Calculated properties

| formula | space group | system | method | remark | result |
|---|---|---|---|---|---|
| Ni₃In₂Se₂ | R-3m, No. 166 | at 4 GPa | PBEsol | - | lowest Γ-point phonon frequency excluding acoustic modes (imaginary reported as negative) 85.45 cm^-1 |
| Sr₃CaMg₆Ga₂ | R3m, No. 160 | - | r2SCAN | - | D_calc 2.922 g cm⁻³; avg. NN distance r_NN 3.244 Å; lattice parameter a 6.167 Å; length of lattice vector c 30.45 Å; mean bond length at the Ca site for 16-fold coordination 3.649 Å; mean bond length at the Sr site for 16-fold coordination 3.672 Å |
| H₂BiSbS₄ | Cm, No. 8 | - | LDA | doubtful: it includes the strain energy of another functional's geometry | enthalpy of mixing ΔH_mix from the C2/m end members HSbS₂ and HBiS₂ 10.86 meV per atom |
| Fr₂WOCl₅ | I4mm, No. 107 | +3% biaxial strain in the (001) plane | r2SCAN | - | atomic volume 32.5 Å³ per atom |